Calculated properties

r2SCAN run on non-crystalline In–Ga–Zn oxide with [In]:[Ga]:[Zn] = 1:1:2, O atom (bonded to 1 In and 2 Zn; 3.90 Å from the defect) at interstitial H (charge +1; as a hydroxyl; nearest metals Ga at 2.5 Å, Zn at 2.6 Å, Ga at 2.7 Å, In at 2.7 Å and In at 2.8 Å) (remark: such values missed their lab check; a learned potential made the glass; includes a lasting rearrangement of the glass) finished: quadrupole coupling C_Q of ¹⁷O = 5.27 MHz, field-gradient asymmetry η = 0.29
r2SCAN run on amorphous In-Ga-Zn oxide (In:Ga:Zn = 3:2:1), O atom (bonded to 2 In and 2 Zn; 3.23 Å from the defect) at an O vacancy holding one H (charge -1; as H on metal; the missing O was bonded to 2 In, 1 Ga and 1 Zn; nearest metals Ga at 1.6 Å, In at 2.1 Å, In at 2.2 Å, Zn at 2.9 Å and Zn at 3.0 Å) (remark: such values missed their lab check; a learned potential made the glass; it may ionize in a larger cell; metals trap two of the electrons, and in HSE06 such forms are almost never as stable as charge +1) finished: quadrupole coupling C_Q of ¹⁷O = 2.67 MHz, field-gradient asymmetry η = 0.45
LAK on r2SCAN geometries run on amorphous Ga-Zn-O with Ga:Zn = 1:1, O atom (bonded to 2 Ga and 1 Zn; to 2 Ga and 2 Zn without the defect; 1.68 Å from the defect) at an O vacancy holding one H (charge -1; as H on metal; the missing O was bonded to 1 Ga and 2 Zn; nearest metals Zn at 1.5 Å, Zn at 2.1 Å, Ga at 2.7 Å, Ga at 2.9 Å and Ga at 3.4 Å) (remark: such values missed their lab check; a learned potential made the glass; metals trap two of the electrons) finished: quadrupole coupling C_Q of ¹⁷O = 4.40 MHz
HSE06 on r2SCAN geometries run on non-crystalline In–Ga–Zn oxide with [In]:[Ga]:[Zn] = 3:1:1, O atom (bonded to 3 In and 1 Zn at 1.96 to 2.18 Å), no defects, quench #7 (remark: such values missed their lab check; a learned potential made the glass) finished: quadrupole coupling C_Q of ¹⁷O = 1.51 MHz
r2SCAN run on amorphous In-Ga-Zn oxide (In:Ga:Zn = 5:1:6), O atom (of a hydroxyl; neighbours Zn at 1.94 Å (which has 4 O), In at 2.14 Å (5 O); H at 0.976 Å; 0.98 Å from the defect) at interstitial H (charge -1; as a hydroxyl; nearest metals Zn at 2.3 Å, In at 2.5 Å, Ga at 2.8 Å, In at 3.0 Å and Zn at 3.2 Å) (remark: such values missed their lab check; a learned potential made the glass; it may ionize in a larger cell; metals trap two of the electrons, and in HSE06 such forms are almost never as stable as charge +1; includes a lasting rearrangement of the glass) finished: quadrupole coupling C_Q of ¹⁷O = 6.84 MHz, field-gradient asymmetry η = 0.65
LAK on r2SCAN geometries run on amorphous In-Ga-O with In:Ga = 1:5, O atom (bonded to 1 In and 3 Ga; to 3 Ga without the defect; 3.33 Å from the defect) at an O vacancy (charge +2; the missing O was bonded to 3 Ga; nearest metals Ga at 1.8 Å, Ga at 2.3 Å, Ga at 2.4 Å, Ga at 2.5 Å and In at 3.5 Å) (remark: such values missed their lab check; a learned potential made the glass) finished: quadrupole coupling C_Q of ¹⁷O = 2.26 MHz
r2SCAN run on amorphous In-Zn-O with In:Zn = 2:1, O atom (neighbours Zn at 1.92 Å (which has 3 O), In at 2.06 Å (6 O), In at 2.09 Å (4 O); 2.63 Å from the defect) at an O vacancy (charge +2; the missing O was bonded to 3 In; nearest metals In at 2.4 Å, In at 2.5 Å, Zn at 2.8 Å, In at 3.2 Å and In at 3.4 Å) (remark: such values missed their lab check; a learned potential made the glass; the sign means little, as η is near 1) finished: quadrupole coupling C_Q of ¹⁷O = 5.98 MHz, field-gradient asymmetry η = 0.96
LAK on r2SCAN geometries run on amorphous In-Zn-O with In:Zn = 1:5, O atom (bonded to 4 Zn; 3.19 Å from the defect) at an O vacancy (charge +2; the missing O was bonded to 4 Zn; nearest metals Zn at 2.2 Å, Zn at 2.2 Å, Zn at 2.3 Å, Zn at 2.6 Å and In at 2.9 Å) (remark: such values missed their lab check; a learned potential made the glass) finished: quadrupole coupling C_Q of ¹⁷O = 4.36 MHz
r2SCAN run on amorphous In-Zn-O with In:Zn = 1:2, O atom (bonded to 4 Zn at 1.95 to 2.06 Å), no defects, quench #4 (remark: such values missed their lab check; a learned potential made the glass) finished: quadrupole coupling C_Q of ¹⁷O = 2.09 MHz, field-gradient asymmetry η = 0.55
LAK on r2SCAN geometries run on amorphous Ga-Zn oxide (Ga:Zn = 1:2), O atom (bonded to 1 Ga and 3 Zn; 3.42 Å from the defect) at an O vacancy holding one H (charge +1; as H on metal; the missing O was bonded to 1 Ga and 2 Zn; nearest metals Ga at 1.7 Å, Zn at 1.9 Å, Zn at 3.3 Å, Zn at 3.3 Å and Ga at 3.3 Å) (remark: such values missed their lab check; a learned potential made the glass) finished: quadrupole coupling C_Q of ¹⁷O = 3.50 MHz
LAK on r2SCAN geometries run on non-crystalline In–Ga–Zn oxide with [In]:[Ga]:[Zn] = 1:4:1, O atom (bonded to 1 In and 2 Ga; 3.32 Å from the defect) at interstitial H (charge +1; as a hydroxyl; nearest metals Zn at 2.4 Å, Ga at 2.5 Å, Ga at 2.5 Å, In at 2.7 Å and In at 2.8 Å) (remark: such values missed their lab check; a learned potential made the glass) finished: quadrupole coupling C_Q of ¹⁷O = 4.84 MHz
r2SCAN run on amorphous Ga-Zn oxide (Ga:Zn = 1:5), O atom (bonded to 4 Zn; 3.33 Å from the defect) at an O vacancy (charge 0; the missing O was bonded to 4 Zn; nearest metals Zn at 1.3 Å, Zn at 1.7 Å, Zn at 1.8 Å, Zn at 2.9 Å and Zn at 3.5 Å) (remark: such values missed their lab check; a learned potential made the glass) finished: quadrupole coupling C_Q of ¹⁷O = -1.91 MHz, field-gradient asymmetry η = 0.67
LAK on r2SCAN geometries run on amorphous In-Ga-O with In:Ga = 1:1, O atom (bonded to 2 In and 2 Ga; to 1 In and 2 Ga without the defect; 3.94 Å from the defect) at an O vacancy (charge +2; the missing O was bonded to 1 In and 2 Ga; nearest metals In at 2.2 Å, Ga at 2.4 Å, Ga at 2.8 Å, In at 2.9 Å and In at 3.4 Å) (remark: such values missed their lab check; a learned potential made the glass; includes a lasting rearrangement of the glass; the sign means little, as η is near 1) finished: quadrupole coupling C_Q of ¹⁷O = -1.99 MHz
HSE06 on r2SCAN geometries run on amorphous Ga2O3, O atom (bonded to 4 Ga; 3.79 Å from the defect) at interstitial H (charge -1; as H on metal; nearest metals Ga at 1.7 Å, Ga at 1.9 Å, Ga at 2.8 Å, Ga at 3.2 Å and Ga at 3.3 Å) (remark: such values missed their lab check; a learned potential made the glass; usually not the lowest form at this charge) finished: quadrupole coupling C_Q of ¹⁷O = -2.33 MHz
LAK on r2SCAN geometries run on amorphous In-Zn-O with In:Zn = 1:3, O atom (of a hydroxyl; neighbours In at 2.10 Å (which has 6 O), In at 2.20 Å (5 O), In at 2.32 Å (6 O); H at 0.973 Å; 0.97 Å from the defect) at interstitial H (charge +1; as a hydroxyl; nearest metals Zn at 2.3 Å, In at 2.5 Å, In at 2.5 Å, In at 2.7 Å and In at 2.8 Å) (remark: such values missed their lab check; a learned potential made the glass) finished: quadrupole coupling C_Q of ¹⁷O = -6.33 MHz, field-gradient asymmetry η = 0.36
r2SCAN run on amorphous In-Ga oxide (In:Ga = 2:1), O atom (bonded to 2 In and 2 Ga; 3.26 Å from the defect) at an O vacancy holding one H (charge -1; as H on metal; the missing O was bonded to 4 In; nearest metals In at 2.0 Å, In at 2.2 Å, In at 2.4 Å, In at 2.6 Å and Ga at 3.4 Å) (remark: such values missed their lab check; a learned potential made the glass; it may ionize in a larger cell; metals trap two of the electrons, and in HSE06 such forms are almost never as stable as charge +1; includes a lasting rearrangement of the glass) finished: quadrupole coupling C_Q of ¹⁷O = -2.13 MHz, field-gradient asymmetry η = 0.79
r2SCAN run on amorphous Ga-Zn-O with Ga:Zn = 5:1, O atom (bonded to 2 Ga and 1 Zn; 3.63 Å from the defect) at an O vacancy holding one H (charge +1; as H on metal; the missing O was bonded to 2 Ga and 1 Zn; nearest metals Ga at 1.7 Å, Zn at 2.0 Å, Ga at 2.5 Å, Ga at 2.8 Å and Ga at 3.2 Å) (remark: such values missed their lab check; a learned potential made the glass) finished: quadrupole coupling C_Q of ¹⁷O = -4.33 MHz, field-gradient asymmetry η = 0.85
r2SCAN run on amorphous In-Zn-O with In:Zn = 5:1, O atom (bonded to 4 In at 2.15 to 2.35 Å), no defects, quench #6 (remark: such values missed their lab check; a learned potential made the glass) finished: quadrupole coupling C_Q of ¹⁷O = -1.84 MHz, field-gradient asymmetry η = 0.84
r2SCAN run on non-crystalline In–Ga–Zn oxide with [In]:[Ga]:[Zn] = 1:2:1, O atom (bonded to 2 Ga and 1 Zn at 1.83 to 2.04 Å), no defects, quench #5 (remark: such values missed their lab check; a learned potential made the glass) finished: quadrupole coupling C_Q of ¹⁷O = 4.95 MHz, field-gradient asymmetry η = 0.39
HSE06 on r2SCAN geometries run on amorphous Ga-Zn-O with Ga:Zn = 2:1, O atom (bonded to 2 Ga and 1 Zn; 2.81 Å from the defect) at an O vacancy (charge +2; the missing O was bonded to 3 Ga and 1 Zn; nearest metals Ga at 2.4 Å, Ga at 2.4 Å, Ga at 2.5 Å, Zn at 2.7 Å and Zn at 3.0 Å) (remark: such values missed their lab check; a learned potential made the glass; includes a lasting rearrangement of the glass) finished: quadrupole coupling C_Q of ¹⁷O = -5.55 MHz
HSE06 on r2SCAN geometries run on non-crystalline In–Ga–Zn oxide with [In]:[Ga]:[Zn] = 2:3:1, O atom (bonded to 2 In and 1 Ga at 1.84 to 2.10 Å), no defects, quench #7 (remark: such values missed their lab check; a learned potential made the glass) finished: quadrupole coupling C_Q of ¹⁷O = 4.25 MHz
r2SCAN run on non-crystalline In–Ga–Zn oxide with [In]:[Ga]:[Zn] = 4:1:1, O atom (bonded to 2 In, 1 Ga and 1 Zn; 3.25 Å from the defect) at interstitial H (charge +1; as a hydroxyl; nearest metals In at 2.7 Å, Zn at 2.7 Å, Zn at 2.8 Å, In at 2.8 Å and In at 2.9 Å) (remark: such values missed their lab check; a learned potential made the glass) finished: quadrupole coupling C_Q of ¹⁷O = 2.88 MHz, field-gradient asymmetry η = 0.34
r2SCAN run on non-crystalline In–Ga–Zn oxide with [In]:[Ga]:[Zn] = 2:1:2, O atom (bonded to 3 In and 1 Zn; 3.94 Å from the defect) at interstitial H (charge +1; as a hydroxyl; nearest metals In at 2.5 Å, In at 2.5 Å, In at 2.7 Å, Zn at 3.0 Å and In at 3.3 Å) (remark: such values missed their lab check; a learned potential made the glass) finished: quadrupole coupling C_Q of ¹⁷O = 1.18 MHz, field-gradient asymmetry η = 0.57
LAK on r2SCAN geometries run on amorphous In-Ga-O with In:Ga = 1:2, O atom (bonded to 3 In and 1 Ga; 3.94 Å from the defect) at interstitial H (charge +1; as a hydroxyl; nearest metals Ga at 2.3 Å, In at 2.7 Å, Ga at 3.1 Å, In at 3.3 Å and Ga at 3.3 Å) (remark: such values missed their lab check; a learned potential made the glass) finished: quadrupole coupling C_Q of ¹⁷O = 3.43 MHz
r2SCAN run on amorphous In-Ga-Zn oxide (In:Ga:Zn = 1:1:4), O atom (bonded to 1 Ga and 3 Zn at 1.89 to 2.00 Å), defect-free, quenched sample 6 (remark: such values missed their lab check; a learned potential made the glass) finished: quadrupole coupling C_Q of ¹⁷O = -2.34 MHz, field-gradient asymmetry η = 0.22
LAK on r2SCAN geometries run on InGaZnO4 with an amorphous structure, O atom (bonded to 1 In and 2 Ga; 2.45 Å from the defect) at an O vacancy with one H 3.4 Å away (charge -1; as H on metal; the missing O was bonded to 3 In and 1 Ga; the metals nearest to the vacant site are Ga at 1.5 Å, Zn at 1.9 Å, Ga at 2.2 Å, Zn at 3.2 Å and Ga at 3.3 Å) (remark: such values missed their lab check; a learned potential made the glass; metals trap two of the electrons, and in HSE06 such forms are almost never as stable as charge +1) finished: quadrupole coupling C_Q of ¹⁷O = 5.86 MHz
HSE06 on r2SCAN geometries run on non-crystalline In–Ga–Zn oxide with [In]:[Ga]:[Zn] = 1:3:6, O atom (bonded to 1 Ga and 3 Zn; to 1 Ga and 2 Zn without the defect; 3.53 Å from the defect) at interstitial H (charge -1; as a hydroxyl; nearest metals Zn at 2.4 Å, In at 2.6 Å, Ga at 2.6 Å, Ga at 2.6 Å and Zn at 2.7 Å) (remark: such values missed their lab check; a learned potential made the glass; metals trap two of the electrons, and in HSE06 such forms are almost never as stable as charge +1) finished: quadrupole coupling C_Q of ¹⁷O = 1.93 MHz